| Formula | System | Method | Remark | Stable charge with the Fermi level at the VBM of orthorhombic HfO2 [e] | Stable charge with the Fermi level at the CBM of orthorhombic HfO2 [e] |
|---|---|---|---|---|---|
| O_i near the o-HfO₂(100)/a-SiO₂ interface | within amorphous SiO₂, 4.8 Å off interface 1, attached to 2 Si in charge state q = 0, to 2 Si in charge state q = -2 | HISS | one site in one model; shallow levels aren't counted; the defect moves or rebonds away from this site; its depth differs with its charge | 0.00 | -2 |